Simulation summary

We ran DFT-r2SCAN on the point defect Nb(Ti) in Zr3Ti2Sb3 [P63/mcm] (1 in 8) and found that its ΔE_sub is 0.5 eV. We ran optPBE-vdW on the point defect Cd(Mg) (4-fold site) in beta′-Mg9Si5 (1 in 18) (remark: doubtful: it includes the strain energy of another functional's geometry) and found that its ΔE_sub is 0.5 eV. We ran r2SCAN+rVV10 on the (001) face of WCr [Imma] (12.8 Å film) and found that its vacuum work function is 5.0 eV. When CoRh2SeS3 [R-3m] is calculated with PBEsol+DMFT, the calculated band gap Eg is 0.0 eV. We ran BLYP on the (100) face of TaPt2Ni [Pmmn] (4.4 Å film) (remark: doubtful: it includes the strain energy of another functional's geometry) and found that its E_surf is 1.5 J m-2. We ran HSE12 on the (110) face of Zn2OS [I-42d] (8.7 Å film) and found that its VBM depth below vacuum is 6.9 eV. When Sn substituting for Ga in Sc3GaO [P63/mmc] (1 in 6) is calculated with DFT-r2SCAN, the DOS near EF (about ±0.4 eV) is 0.777 states/eV per atom. When Mg substituting for Mo in WC-type MoN [P-6m2] (1 in 27) is calculated with DFT-HSE06 (remark: doubtful), the ΔE_sub is -2.1 eV. We ran HSEsol+SOC on AgBiOSe [P4/nmm] and found that its calculated Eg (direct) is 0.869 eV and its directionally averaged hole effective mass (harmonic mean) is 0.384 mₑ. We ran DFT-PBEsol on the (001) face of Pd2Au2AgCu2 [C2/m] (11.8 Å film) and found that its DOS near EF (about ±0.2 eV) is 0.322 states/eV per atom. When the (100) face of CdZn2S3 [Imm2] (9.7 Å film) is calculated with vdW-DF-cx, the VBM depth below vacuum is 6.0 eV. When the (100) face of FrAgF5 [C2/m] (13.3 Å film) is calculated with DFT-r2SCAN, the E_surf is 0.1 J m-2. When the point defect Co(Li) in CsLiHgSe2 [I-4m2] (1 in 5) is calculated with DFT-HSE06, the ΔE_sub is 2.3 eV. When Zn3V2O8 [Cmce] is calculated with N12, the formation energy per atom is -1.9 eV/atom. When the point defect Au(Ag) (next to 8 Ag, 1 Pd and 3 Pt) in PtPd2Ag6 [C2/m] (4.17% Au) is calculated with DFT-HSE06, the DOS near EF (about ±0.4 eV) is 0.217 states/eV per atom. When Cs2PdBi2 [C2/c] is calculated with SCAN+rVV10, the calculated widest band gap in the vicinity of the Fermi level is 0.665 eV and the calculated highest occupied to lowest unoccupied eigenvalue gap is 0.665 eV. We ran r2SCAN+SOC on YRuCo2Ga4 [R-3m] and found that its DOS near EF (about ±0.4 eV) is 0.541 states/eV per atom. When Hf5Fe4Pd [P4/mmm] is calculated with DFT-PBEsol, the second-order elastic constant C33 is 312.3 GPa, the second-order elastic constant C44 is 61.08 GPa, the Hill-averaged Poisson ratio is 0.320, the polycrystalline longitudinal sound velocity is 4.625 km/s, the polycrystalline transverse sound velocity is 2.380 km/s and the elastic-constant Debye temperature TD is 318.7 K. We ran DFT-PBEsol on Ag9Cu [C2/m] and found that its volume per atom is 16 A^3/atom. When the point defect Si(Sn) in antiperovskite Sr3SnO [Pm-3m] (1 in 7) is calculated with DFT-HSE06, the calculated highest occupied to lowest unoccupied eigenvalue gap is 0.192 eV. We ran PET-OMat-S (machine-learned potential) on the point defect Zn(In) (next to 1 In and 3 Te) in In2TeSe [P-6m2] (1 in 16) (remark: doubtful: it includes the strain energy of another functional's geometry) and found that its ΔE_sub is 0.4 eV. We ran MACE-MPA-0 (machine-learned potential) on the point defect Zn(Co) (site 1 of 3) in TiRu2IrCo4 [C2/m] (1 in 16) and found that its ΔE_sub is 0.1 eV. When the (110) face of TaSi2C3 [Cmc21] (9.8 Å film) is calculated with DFT-r2SCAN, the vacuum work function is 3.5 eV. We ran DFT-HSE06 on the neutral point defect Vac(Ag) in CaAg2IrF8 [P2/m] (36-atom cell, from the pure elements) (remark: doubtful: it includes the strain energy of another functional's geometry) and found that its defect formation energy is 1.2 eV.